formula; system; method; remark; chlorine character of the conduction band edge [%]; CBM spin splitting (minority − majority) [eV]
2H-phase WS2 (P63/mmc) with 1% Cl-for-S substitution (dopant concentration 3.7×10²⁰ cm⁻³); bulk layered material, dopants in the neutral charge state, periodically repeated, pristine-host r2SCAN+rVV10 cell, Cs (m) point symmetry at the dopant site, without SOC; LAK on r2SCAN+rVV10 geometries; "not checked against measurements; another form is close in energy, and other methods may prefer it"; 1.3; 0.001